DFT results

crystal; space group; case; theory; remark; result
(10-11)-oriented W₇Co₆ surface; R-3m, No. 166; 12.2 Å thin film; vdW-DF3-opt1; -; density of states within about 0.2 eV of the Fermi level 1.048 states/eV per atom
(10-10)-oriented FeCo₈Ni₃ surface; P-31m, No. 162; 3.7 Å thin film; optB88-vdW; -; "density of states within about 0.2 eV of the Fermi level 1.474 states/eV per atom; spin polarisation near the Fermi level -73.93 %; largest spin moment on one atom 2.525 μB"
Sc₂CoAl₃; P6₃/mmc, No. 194; neutral Va_Sc, 36-atom supercell, referenced to the pure elements; DFT-HSE06; doubtful: it includes the strain energy of another functional's geometry; formation energy 2.79 eV
BaAg₃Te₃; R-3, No. 148; Se_Te, substitution level 1/12; DFT-r2SCAN; -; substitution energy -0.20 eV
Cd₃SeTe₂; P-4m2, No. 115; I_Te (site 2 of 3), substitution level 1/8; DFT-HSE06; -; substitution energy 1.11 eV
(1 0 0)-oriented YbAu₂Si₂ surface; I4/mmm, No. 139; 10.6 Å thin film; r2SCAN+SOC; doubtful; density of states within about 0.2 eV of the Fermi level 2.249 states/eV per atom
TlSe-type In₀.₅Ga₀.₅Te; -; I_Te, substitution level 1/16; DFT-r2SCAN; -; calculated gap between filled and empty levels 0.000 eV
(0 1 0)-oriented Ca₃Ga₂Ge₂ surface; Immm, No. 71; 6.7 Å thin film; DFT-PBEsol; -; surface energy 1.04 J/m²